Q: What does DFT-r2SCAN give for tetragonal ZrTa2C3 (space group I4/mmm) (+1.2% uniaxial strain parallel to [100])?
A: The volume is 11.8 Å3/atom.

Q: What does TM give for monoclinic NaBe4As2P (space group C2/m)?
A: The volume is 14.9 Å3/atom.